With the Bethe-Salpeter equation (on r2SCAN's bands, from G0W0's gap), we obtain for BaTeF6 [P2_1] (gap: G0W0) a calculated optical gap (first bright exciton, based on the G₀W₀ band gap) of 6.14 eV.